First-principles data

Calculations on the SiCl₃ adsorbate on a Ni/Si-terminated NiSi(010) slab (bulk axes b < a < c) with rev-vdW-DF2 yield a shortest bond from adsorbate Si to surface Si of 2.34 Å, a shortest bond from adsorbate Cl to surface Ni of 2.54 Å and a longest Cl-Si bond length within the adsorbate of 2.12 Å.
Calculations on atomic Si adsorbed on Si-terminated tetragonal MoSi2(112) precovered with 12.1 O per nm² (cell cross-section 1.24 nm^2) with rev-vdW-DF2 (remark: the surface itself rearranges; the layer rearranges into a higher form than its reference, and a lower one may exist; the layer has a lower arrangement that the search missed; may include a further rebuilding of the surface) yield a shortest bond from adsorbate Si to surface Si of 2.20 Å and a shortest bond from adsorbate Si to surface Mo of 2.62 Å.
Calculations on the SiH₂I/TiSi₂(021) adsorption system (C49 phase, Si outermost layer, axes ordered a < c < b) with rev-vdW-DF2 yield a shortest bond from adsorbate Si to surface Si of 2.30 Å, a shortest bond from adsorbate Si to surface Ti of 2.88 Å, a shortest bond from adsorbate H to surface Ti of 1.98 Å, a longest Si-H bond length within the adsorbate of 1.56 Å and a Si-I bond length within the adsorbate of 2.47 Å.
With rev-vdW-DF2, we obtain for SiClN(CH3)2 adsorbed on Si-terminated ZrSi2(021) (axes c < a < b) a shortest bond from adsorbate Si to surface Si of 2.35 Å, a shortest bond from adsorbate Si to surface Zr of 2.98 Å, a C-N bond length within the adsorbate of 1.48 Å, a N-Si bond length within the adsorbate of 1.79 Å and a Si-Cl bond length within the adsorbate of 2.11 Å.
With rev-vdW-DF2, we obtain for SiH₂ adsorbed on the Si-terminated TiSi(210) surface (b < c < a) a shortest bond from adsorbate Si to surface Si of 2.36 Å, a shortest bond from adsorbate Si to surface Ti of 2.51 Å, a shortest bond from adsorbate H to surface Ti of 1.93 Å and a longest Si-H bond length within the adsorbate of 1.61 Å.
With rev-vdW-DF2, we obtain for SiH adsorbate on NiSi₂(111), Si-terminated a shortest bond from adsorbate Si to surface Si of 2.38 Å, a shortest bond from adsorbate Si to surface Ni of 2.42 Å and a Si-H bond length within the adsorbate of 1.51 Å.
With rev-vdW-DF2, we obtain for SiClF on tetragonal WSi₂(112) with Si termination a shortest bond from adsorbate Si to surface Si of 2.28 Å, a shortest bond from adsorbate Si to surface W of 2.52 Å, a F-Si bond length within the adsorbate of 1.62 Å and a Si-Cl bond length within the adsorbate of 2.08 Å.